## F-decorated O vacancy near the interface of amorphous SiO2 on amorphous InGaZnO4, 6.4 Å from interface 1 on the amorphous InGaZnO4 side
DFT (r2SCAN) results
remark: one site in one model; a nearby site is lower; a lower state of another sort isn't counted; a lower structure may be missing; not checked against measurements
ΔE of the passivation reaction with F2 molecules as reference, E_F = midgap of a-InGaZnO4 (ΔE < 0 exothermic): -3.92 eV
defect passivation energy using HF precursor, 1/2 H2 released, mid-gap Fermi level of amorphous InGaZnO4 (negative = energy released): -1.10 eV

## F-decorated O vacancy near the interface of amorphous Al2O3 on amorphous In3GaZn2O8, 2.2 Å from interface 1 on the amorphous Al2O3 side
DFT (r2SCAN) results
remark: one site in one model; a nearby site is lower; a lower state of another sort isn't counted; a lower structure may be missing; not checked against measurements
ΔE of the passivation reaction with F2 molecules as reference, E_F = midgap of a-In3GaZn2O8 (ΔE < 0 exothermic): -4.29 eV
defect passivation energy using HF precursor, 1/2 H2 released, mid-gap Fermi level of amorphous In3GaZn2O8 (negative = energy released): -1.47 eV

## an O vacancy with added F near the interface of amorphous Al2O3 on amorphous InGaZnO4, 2.4 Å into the amorphous InGaZnO4 from interface 1
hybrid DFT (HSE06) results
remark: one site in one model; a nearby site is lower; a lower state of another sort isn't counted; a lower structure may be missing; not checked against measurements
ΔE of the passivation reaction with F2 molecules as reference, E_F = midgap of a-InGaZnO4 (ΔE < 0 exothermic): -3.53 eV
defect passivation energy using HF precursor, 1/2 H2 released, mid-gap Fermi level of amorphous InGaZnO4 (negative = energy released): -0.63 eV

## near-interfacial Si DB (three back bonds to C) with added F in a stack of SiO2 on (11-20)-face 4H-SiC, site 0.8 Å into 4H-SiC from slab interface 1
HISS results
remark: one site in one model; the site was built around H, so may be tight; a lower structure may be missing; not checked against measurements
ΔE_rxn of passivation by atom exchange with molecular F2 (< 0 if exothermic, mid-gap Fermi level in 4H-SiC): -5.77 eV
passivation reaction energy (negative if exothermic) from HF, releasing 1/2 H2 (Fermi level at mid-gap of 4H-SiC): -2.73 eV